Calculated properties

With r2SCAN0, we obtain for beta-Ga2O3 in C2/m (remark: of the electrons alone, at long wavelengths) a refractive index of 1.85 and a birefringence of 0.0353. Experimentally, Ga2O3 (C2/m) has a refractive index of 1.88 (single crystal, at 980 nm, higher of two values).